crystal; space group; system; method; work function [eV]
cubic Nb3As; Pm-3n, no. 223; (221) surface plane; r²SCAN; 3.70